reaction Ru(tmm)(CO)3* → Ru(tmm)(CO)2* + CO* on Ru(10-15) precovered with 8.9 O per nm², 1.69 nm² cell, tmm: trimethylenemethane
functional: rev-vdW-DF2
remark: this method missed its lab check on clean surfaces' barriers; the layer has a lower arrangement that the search missed; the barrier may be far too high, as the path may not begin at the reactant's lowest pose; the layer rearranges into a higher form than its reference, and a lower one may exist; the search may have missed a lower arrangement of the layer; the clean surface's value is doubtful
energy of the transition state less that on the clean surface, both relative to the gas: 2.21 eV

H2O* → OH* + H* on acac-precovered Ir(211) (1.6 acac/nm²), 1.82 nm² cell, acac: acetylacetonate
functional: r2SCAN+rVV10//rev-vdW-DF2
remark: the same calculation in rev-vdW-DF2 missed its lab check on clean surfaces' barriers; the layer has a lower arrangement that the search missed; counts from the reactant's rearranged layer; the top may be too high, as its layer is in a higher form than the reactant's; the search may have missed a lower arrangement of the layer; the clean surface's cell may differ in width
energy of the transition state less that on the clean surface, both relative to the gas: 0.01 eV

reaction HI* → H* + I* on Mo(110) precovered with 2.3 acac per nm², 1.75 nm² cell, acac: acetylacetonate
functional: r2SCAN+rVV10//rev-vdW-DF2
remark: the same calculation in rev-vdW-DF2 missed its lab check on clean surfaces' barriers; the layer has a lower arrangement that the search missed; the clean surface was searched harder than the layer; the saddle is mainly another motion than the bond's breaking; the clean surface's cell may differ in width; the clean surface's value is doubtful
energy of the transition state less that on the clean surface, both relative to the gas: 0.82 eV